| compound | space group | system | theory | remark | result |
|---|---|---|---|---|---|
| gallium arsenide | F-43m, #216 | ordered alloy with Mg substituting for 1 of 8 Ga atoms, F-43m Ga7MgAs8 cell, zero net charge, (111)[11-2] shear deformation with all other strains free to relax | DFT (r2SCAN) | - | strain normal to the shear plane at 21% shear strain -0.3 %; strain normal to the shear plane at 24.5% shear strain -0.4 %; strain normal to the shear plane at 28% shear strain -0.6 %; strain normal to the shear plane at 31.5% shear strain -0.6 %; strain normal to the shear plane at 33.2% shear strain -0.6 %; strain normal to the shear plane at 35% shear strain -0.6 % |
| o-hafnium oxide | Pca2_1, #29 | interstitial molybdenum, in the most stable geometry along its diffusion pathway | hybrid DFT (HSE06) | a rival form or path lies close; not checked against measurements | defect relaxation volume in charge state +2 at E_F = E_VBM 15.1 Å³; ΔV_rel (q = +2, E_F = E_C) 17.9 Å³ |
| a-InGaZnO (In:Ga:Zn = 2:1:2) | - | O atom (bonded to 2 In and 2 Zn; 3.27 Å from the defect) at an O vacancy holding two H (charge +2; as one H on metal and a hydroxyl; the missing O was bonded to 1 In, 1 Ga and 2 Zn; nearest metals Zn at 1.8 Å, Zn at 2.0 Å, Ga at 2.2 Å, In at 2.9 Å and Zn at 3.3 Å) | DFT (r2SCAN) | not checked against measurements; a learned potential made the glass; without the cell's charged background, about 0.2 eV higher per unit of positive charge; with the core hole its sign may differ | initial-state O 1s core-level shift (CLS) from the mean O binding energy in the defect-free film 0.66 eV; ΔE_B(O 1s, initial state) with respect to the same site in the defect-free cell 0.07 eV |
| InGaZnO4 (amorphous, low density, 4.75 g/cm³) | - | O atom (bonded to 1 In and 2 Zn; 2.92 Å from the defect) at interstitial H (charge -1; as H on metal; nearest metals Ga at 1.6 Å, In at 2.2 Å, Zn at 3.5 Å, Zn at 3.8 Å and In at 4.0 Å) | DFT (r2SCAN) | not checked against measurements; a learned potential made the glass; usually not the lowest form at this charge; without the cell's charged background, about 0.2 eV higher per unit of positive charge; with the core hole its sign may differ | initial-state O 1s core-level shift (CLS) from the mean O binding energy in the defect-free film -0.57 eV; ΔE_B(O 1s, initial state) with respect to the same site in the defect-free cell -0.18 eV |
| adsorbate-free Ru (0001) facet | - | C atom (bonded to 3 H and Si; one of 2 alike) of intact adsorbed SiMe2(NMe2)2, surface coverage 0.99 nm⁻² | r2SCAN+rVV10 | - | shortest C–H bond length 1.09 angstrom; length of the longest carbon–hydrogen bond 1.10 angstrom; d(C–Si) 1.85 angstrom; height h above the top non-H atom of the adsorbate-free slab 3.2 angstrom |
| neutral He atom interacting with a neutral Ge atom in vacuum | - | lowest-energy electronic solution found, vs. two non-interacting atoms | scalar-relativistic MP2 | not checked against measurements | interaction energy at a separation of 0.3 Å 537.3 eV; interaction energy at a separation of 0.35 Å 369.6 eV; interaction energy at a separation of 0.4 Å 265.9 eV; interaction energy at a separation of 0.45 Å 198.0 eV; interaction energy at a separation of 0.5 Å 150.8 eV; interaction energy at a separation of 0.6 Å 90.09 eV |
| layered hexagonal (held flat) Al0.67Sc0.33N with Be on 6.25% of the cation sites and compensating vacancies on 2.08% of the N sites | - | stress-free, one quasi-random Al29Sc16Be3N47 cell | DFT (r2SCAN) | not checked against measurements | total energy relative to the wurtzite structure 102.4 meV per formula unit |
| gaseous GaH2Br | - | name: bromodihydridogallium | PBE0-D3(BJ)//ωB97X-D3(BJ) | - | vertical ionization potential 10.27 eV |
| the aqueous reaction SiF(OSiH3)3 + H3PO4 → HF + Si(OSiH3)3(OP(O)(OH)2) | - | undissociated molecules at 1 mol/L in pure water, no explicit solvent | DLPNO-CCSD(T)/CBS//B3LYP-D4 plus ωB97M-V/SMD solvation | checked against only a few measurements; the continuum hydrates HF too weakly | Gibbs free energy of reaction at 25 °C 40.1 kJ mol⁻¹ |
| surface reaction Ir(CH2CHCH2)(CH2CHCH)_ads → Ir(CH2CHCH2)_ads + CH2CHCH_ads over Ir(111) | - | - | optB88-vdW//rev-vdW-DF2 | the same calculation in rev-vdW-DF2 missed its lab check | energy barrier for the surface reaction from the adsorbed initial state 0.48 eV |
| neutral Mn atom interacting with a neutral Ag atom in vacuum | - | sign convention: + for a positive Ag end, state: lowest found | scalar-relativistic r2SCAN | - | permanent dipole moment (PDM) at R = 1.2 Å -0.47 D; permanent dipole moment (PDM) at R = 1.3 Å -0.24 D; permanent dipole moment (PDM) at R = 1.4 Å -0.61 D; permanent dipole moment (PDM) at R = 1.5 Å -0.14 D; permanent dipole moment (PDM) at R = 1.6 Å -0.33 D; permanent dipole moment (PDM) at R = 1.8 Å -0.64 D |
| wet chemical oxidation of the Ge-Si bond in SiGe (cluster model Ge(SiH3)(OH)2-SiH3) by aqueous H2O2 | - | 6 additional explicit waters, etchant concentration 1 mol L⁻¹, via a stepwise oxidation mechanism, not the lowest route located | ωB97M-V/SMD//B3LYP-D4 | this method missed its lab check; ωB97M-V's barriers for Ge and SiGe are far above those from measured etch rates | ΔG‡(25 °C, largest rise from reactants or any earlier minimum) 102.9 kJ mol⁻¹ |
| 2H-molybdenum diselenide | - | magnesium-for-molybdenum substitution | r2SCAN+rVV10 with HSE06 band edges | - | most positive thermodynamically stable charge state 0.00 e; lowest stable net charge -2 e |
| α-cristobalite SiO2(101) slab with single (Q3) silanols at a coverage of 4.9 nm⁻² | - | Hf atom (in C6H18HfN3OZn; bonded to O and 3 N) of the adsorbed product of the step Zn-O-H* + Hf(NMe2)4 → Zn-O-Hf(NMe2)3* + HNMe2 (earlier: ZnMe2 binds at O-H and loses Me as CH4, then H2O replaces the grafted group's Me with OH, releasing CH4), surface coverage 0.61 nm⁻² | HSE06 ΔSCF on r2SCAN+rVV10 geometries | its lab check passed, but had no case like this; its calibration, in a metal, may not carry over; the product may have lower forms; less sure for a transition metal in a compound | Hf 4f7/2 core-level binding energy (CLBE, from the surface's pre-adsorption vacuum level, aligned to one measured peak) 21.05 eV |
| amorphous In-Ga-O with In:Ga = 3:1 | - | O atom (bonded to 3 In and 1 Ga; 3.04 Å from the defect) at interstitial H (charge +1; as a hydroxyl; nearest metals In at 2.5 Å, In at 2.6 Å, In at 2.8 Å, In at 2.9 Å and In at 2.9 Å) | HSE06 on r2SCAN geometries | such values missed their lab check; a learned potential made the glass | ¹⁷O quadrupolar coupling constant C_Q 2.61 MHz |
| reaction (Cp)* → CHCHCHCHCH* on Si-terminated C49-TiSi2(021) (axes a < c < b) | - | - | harmonic transition-state theory on rev-vdW-DF2 | this method missed its lab check on barriers | log10 of the forward rate coefficient in s⁻¹ at 200 °C 4.2; log10 of the forward rate coefficient in s⁻¹ at 300 °C 5.6; log10 of the forward rate coefficient in s⁻¹ at 400 °C 6.6; common logarithm of the rate constant of the back reaction in s⁻¹ at 300 °C 4.4 |